With r2SCAN+rVV10 shifted to the HSE06 gap, we obtain for La₃GeS₆ (space group Cmc2₁) a calculated absorption onset relative to the band gap of 0.21 eV, a photon energy hν at the 10 per micron onset of direct absorption of 0.80 eV, an optical absorption coefficient for vertical transitions at a wavelength of 589 nm of 5.0 per μm and an ideal solar cell efficiency η (thickness L = 0.5 μm, direct absorption) of 9.5 %.
Calculations on SrIrF₆ (space group R3̄) with r2SCAN shifted to the HSE06 gap yield a calculated absorption onset relative to the band gap of 0.09 eV, a photon energy hν at the 10 per micron onset of direct absorption of 5.72 eV, an optical absorption coefficient for vertical transitions at a wavelength of 589 nm of 0.00 per μm and an ideal solar cell efficiency η (thickness L = 0.5 μm, direct absorption) of 4.4 %.
With r2SCAN+rVV10 shifted to the HSE06 gap, we obtain for Sb₂OS₂ (space group Cmc2₁) a calculated absorption onset relative to the band gap of 0.08 eV, a photon energy hν at the 10 per micron onset of direct absorption of 2.31 eV, an optical absorption coefficient for vertical transitions at a wavelength of 589 nm of 4.1 per μm and an ideal solar cell efficiency η (thickness L = 0.5 μm, direct absorption) of 26.7 %.
With r2SCAN+rVV10 shifted to the HSE06 gap, we obtain for In₂GeS (space group I4̄2d) a calculated absorption onset relative to the band gap of 0.10 eV, a photon energy hν at the 10 per micron onset of direct absorption of 1.93 eV, an optical absorption coefficient for vertical transitions at a wavelength of 589 nm of 15 per μm and an ideal solar cell efficiency η (thickness L = 0.5 μm, direct absorption) of 21.1 %.
With r2SCAN shifted to the HSE06 gap, we obtain for Mg2PaNpO8 (space group Cmmm) a calculated absorption onset relative to the band gap of 0.15 eV, a photon energy hν at the 10 per micron onset of direct absorption of 3.81 eV, an optical absorption coefficient for vertical transitions at a wavelength of 589 nm of 0.00 per μm and an ideal solar cell efficiency η (thickness L = 0.5 μm, direct absorption) of 8.0 %.
With r2SCAN shifted to the HSE06 gap, we obtain for FrSc₅S₈ (space group C2/m) a calculated absorption onset relative to the band gap of 0.43 eV, a photon energy hν at the 10 per micron onset of direct absorption of 3.36 eV, an optical absorption coefficient for vertical transitions at a wavelength of 589 nm of 0.00 per μm and an ideal solar cell efficiency η (thickness L = 0.5 μm, direct absorption) of 4.4 %.
With r2SCAN+U+rVV10 shifted to the HSE06 gap, we obtain for NaTlFeCl₅ (space group C2/c) a calculated absorption onset relative to the band gap of 0.02 eV, a photon energy hν at the 10 per micron onset of direct absorption of 2.82 eV, an optical absorption coefficient for vertical transitions at a wavelength of 589 nm of 0.00 per μm and an ideal solar cell efficiency η (thickness L = 0.5 μm, direct absorption) of 8.4 %.
Calculations on CuUCl₆ (space group Cm) with r2SCAN+rVV10 shifted to the HSE06 gap yield a calculated absorption onset relative to the band gap of 0.03 eV, a photon energy hν at the 10 per micron onset of direct absorption of 2.61 eV, an optical absorption coefficient for vertical transitions at a wavelength of 589 nm of 0.00 per μm and an ideal solar cell efficiency η (thickness L = 0.5 μm, direct absorption) of 11.2 %.
Calculations on AgCu3O4 (space group P42/m) with r2SCAN shifted to the HSE06 gap yield a calculated absorption onset relative to the band gap of 0.35 eV, a photon energy hν at the 10 per micron onset of direct absorption of 1.75 eV, an optical absorption coefficient for vertical transitions at a wavelength of 589 nm of 39 per μm and an ideal solar cell efficiency η (thickness L = 0.5 μm, direct absorption) of 21.5 %.
Calculations on Fe₃(P₂O₇)₂ (space group P1) with r2SCAN+U shifted to the HSE06 gap yield a calculated absorption onset relative to the band gap of 0.06 eV, a photon energy hν at the 10 per micron onset of direct absorption of 3.53 eV, an optical absorption coefficient for vertical transitions at a wavelength of 589 nm of 1.1 per μm and an ideal solar cell efficiency η (thickness L = 0.5 μm, direct absorption) of 12.4 %.
Calculations on Cs₃PrNd₂Te₆ (space group C2/m) with r2SCAN+rVV10 shifted to the HSE06 gap (remark: 4f levels left out) yield a calculated absorption onset relative to the band gap of 0.69 eV, a photon energy hν at the 10 per micron onset of direct absorption of 2.69 eV, an optical absorption coefficient for vertical transitions at a wavelength of 589 nm of 0.00 per μm and an ideal solar cell efficiency η (thickness L = 0.5 μm, direct absorption) of 7.7 %.
With r2SCAN shifted to the HSE06 gap, we obtain for Sr₂Ag₂AsP (space group P6̄m2) a calculated absorption onset relative to the band gap of 0.03 eV, a photon energy hν at the 10 per micron onset of direct absorption of 2.00 eV, an optical absorption coefficient for vertical transitions at a wavelength of 589 nm of 13 per μm and an ideal solar cell efficiency η (thickness L = 0.5 μm, direct absorption) of 18.1 %.
Calculations on CaNbSi₂O₇ (space group C2) with r2SCAN shifted to the HSE06 gap yield a calculated absorption onset relative to the band gap of 0.17 eV, a photon energy hν at the 10 per micron onset of direct absorption of 2.33 eV, an optical absorption coefficient for vertical transitions at a wavelength of 589 nm of 0.00 per μm and an ideal solar cell efficiency η (thickness L = 0.5 μm, direct absorption) of 8.1 %.
Calculations on AgAl3As2Se2 (space group P-4m2) with r2SCAN shifted to the HSE06 gap yield a calculated absorption onset relative to the band gap of 0.09 eV, a photon energy hν at the 10 per micron onset of direct absorption of 3.53 eV, an optical absorption coefficient for vertical transitions at a wavelength of 589 nm of 0.61 per μm and an ideal solar cell efficiency η (thickness L = 0.5 μm, direct absorption) of 17.4 %.
With r2SCAN+rVV10 shifted to the HSE06 gap, we obtain for Ga₂Te₂Se (space group Cc) a calculated absorption onset relative to the band gap of 0.15 eV, a photon energy hν at the 10 per micron onset of direct absorption of 2.05 eV, an optical absorption coefficient for vertical transitions at a wavelength of 589 nm of 11 per μm and an ideal solar cell efficiency η (thickness L = 0.5 μm, direct absorption) of 28.5 %.
With r2SCAN+rVV10 shifted to the HSE06 gap, we obtain for RbKAgAs (space group Ama2) a calculated absorption onset relative to the band gap of 0.34 eV, a photon energy hν at the 10 per micron onset of direct absorption of 2.45 eV, an optical absorption coefficient for vertical transitions at a wavelength of 589 nm of 0.59 per μm and an ideal solar cell efficiency η (thickness L = 0.5 μm, direct absorption) of 18.1 %.
Calculations on In₄AtBr₃ (space group Cmmm) with r2SCAN+rVV10 shifted to the HSE06 gap yield a calculated absorption onset relative to the band gap of 0.19 eV, a photon energy hν at the 10 per micron onset of direct absorption of 2.41 eV, an optical absorption coefficient for vertical transitions at a wavelength of 589 nm of 6.2 per μm and an ideal solar cell efficiency η (thickness L = 0.5 μm, direct absorption) of 28.1 %.
With r2SCAN+rVV10 shifted to the HSE06 gap, we obtain for LiGaPo₂ (space group I4̄2d) a calculated absorption onset relative to the band gap of 0.18 eV, a photon energy hν at the 10 per micron onset of direct absorption of 2.19 eV, an optical absorption coefficient for vertical transitions at a wavelength of 589 nm of 7.0 per μm and an ideal solar cell efficiency η (thickness L = 0.5 μm, direct absorption) of 28.5 %.
With r2SCAN+rVV10 shifted to the HSE06 gap, we obtain for SeS₂ (space group C2) a calculated absorption onset relative to the band gap of 0.12 eV, a photon energy hν at the 10 per micron onset of direct absorption of 2.67 eV, an optical absorption coefficient for vertical transitions at a wavelength of 589 nm of 0.00 per μm and an ideal solar cell efficiency η (thickness L = 0.5 μm, direct absorption) of 14.9 %.
Calculations on RbTl₂BSe₃ (space group P2₁/m) with r2SCAN+rVV10 shifted to the HSE06 gap yield a calculated absorption onset relative to the band gap of 0.47 eV, a photon energy hν at the 10 per micron onset of direct absorption of 2.73 eV, an optical absorption coefficient for vertical transitions at a wavelength of 589 nm of 0.28 per μm and an ideal solar cell efficiency η (thickness L = 0.5 μm, direct absorption) of 15.0 %.
Calculations on PmTeCl (space group P4/nmm) with r2SCAN+rVV10 shifted to the HSE06 gap (remark: 4f levels left out) yield a calculated absorption onset relative to the band gap of 0.34 eV, a photon energy hν at the 10 per micron onset of direct absorption of 2.70 eV, an optical absorption coefficient for vertical transitions at a wavelength of 589 nm of 2.8 per μm and an ideal solar cell efficiency η (thickness L = 0.5 μm, direct absorption) of 23.5 %.
Calculations on Li₃CaCrN₃ (space group R3̄) with r2SCAN shifted to the HSE06 gap yield a calculated absorption onset relative to the band gap of 0.00 eV, a photon energy hν at the 10 per micron onset of direct absorption of 1.94 eV and an ideal solar cell efficiency η (thickness L = 0.5 μm, direct absorption) of 19.6 %.
Calculations on PbTm₂Se₄ (space group Pnma) with r2SCAN+rVV10 shifted to the HSE06 gap (remark: 4f levels left out) yield a calculated absorption onset relative to the band gap of 0.42 eV, a photon energy hν at the 10 per micron onset of direct absorption of 3.29 eV, an optical absorption coefficient for vertical transitions at a wavelength of 589 nm of 0.00 per μm and an ideal solar cell efficiency η (thickness L = 0.5 μm, direct absorption) of 3.8 %.
Calculations on RbKRuBr₆ (space group C2) with r2SCAN+rVV10 shifted to the HSE06 gap yield a calculated absorption onset relative to the band gap of 0.03 eV, a photon energy hν at the 10 per micron onset of direct absorption of 2.40 eV, an optical absorption coefficient for vertical transitions at a wavelength of 589 nm of 0.00 per μm and an ideal solar cell efficiency η (thickness L = 0.5 μm, direct absorption) of 14.6 %.
With r2SCAN shifted to the HSE06 gap, we obtain for In₅GaS₇ (space group P2₁/m) a calculated absorption onset relative to the band gap of 0.61 eV, a photon energy hν at the 10 per micron onset of direct absorption of 2.80 eV, an optical absorption coefficient for vertical transitions at a wavelength of 589 nm of 1.2 per μm and an ideal solar cell efficiency η (thickness L = 0.5 μm, direct absorption) of 16.6 %.
Calculations on ZnMnSnO₄ (space group P4₁22) with r2SCAN+U shifted to the HSE06 gap yield a calculated absorption onset relative to the band gap of 0.77 eV, a photon energy hν at the 10 per micron onset of direct absorption of 4.35 eV, an optical absorption coefficient for vertical transitions at a wavelength of 589 nm of 0.36 per μm and an ideal solar cell efficiency η (thickness L = 0.5 μm, direct absorption) of 11.4 %.
Calculations on Ag₃PbF₇ (space group Cm) with r2SCAN shifted to the HSE06 gap yield a calculated absorption onset relative to the band gap of 0.16 eV, a photon energy hν at the 10 per micron onset of direct absorption of 3.00 eV, an optical absorption coefficient for vertical transitions at a wavelength of 589 nm of 2.3 per μm and an ideal solar cell efficiency η (thickness L = 0.5 μm, direct absorption) of 23.1 %.
With r2SCAN+U shifted to the HSE06 gap, we obtain for CoSb₂O₆ (space group P321) a calculated absorption onset relative to the band gap of 1.02 eV, a photon energy hν at the 10 per micron onset of direct absorption of 3.63 eV, an optical absorption coefficient for vertical transitions at a wavelength of 589 nm of 1.1 per μm and an ideal solar cell efficiency η (thickness L = 0.5 μm, direct absorption) of 14.0 %.
Calculations on La₂AuGaSe₅ (space group Cmc2₁) with r2SCAN+rVV10 shifted to the HSE06 gap yield a calculated absorption onset relative to the band gap of 0.37 eV, a photon energy hν at the 10 per micron onset of direct absorption of 2.48 eV, an optical absorption coefficient for vertical transitions at a wavelength of 589 nm of 4.9 per μm and an ideal solar cell efficiency η (thickness L = 0.5 μm, direct absorption) of 23.9 %.
With r2SCAN+rVV10 shifted to the HSE06 gap, we obtain for LiScPaSe₄ (space group Imma) a calculated absorption onset relative to the band gap of 0.12 eV, a photon energy hν at the 10 per micron onset of direct absorption of 3.81 eV, an optical absorption coefficient for vertical transitions at a wavelength of 589 nm of 2.3 per μm and an ideal solar cell efficiency η (thickness L = 0.5 μm, direct absorption) of 21.5 %.
With r2SCAN+rVV10 shifted to the HSE06 gap, we obtain for Ag14Mg2Te9 (space group P-1) a calculated absorption onset relative to the band gap of 0.04 eV, a photon energy hν at the 10 per micron onset of direct absorption of 1.92 eV, an optical absorption coefficient for vertical transitions at a wavelength of 589 nm of 15 per μm and an ideal solar cell efficiency η (thickness L = 0.5 μm, direct absorption) of 20.3 %.
With r2SCAN shifted to the HSE06 gap, we obtain for Sr₃CoN₃ (space group P6₃/m) a calculated absorption onset relative to the band gap of 0.05 eV, a photon energy hν at the 10 per micron onset of direct absorption of 1.71 eV, an optical absorption coefficient for vertical transitions at a wavelength of 589 nm of 24 per μm and an ideal solar cell efficiency η (thickness L = 0.5 μm, direct absorption) of 32.0 %.